{"compound": "Y2Th2N3", "space_group": "R-3m", "system": "(01-18) surface", "method": "DFT (r2SCAN)", "work function φ [eV]": 2.2}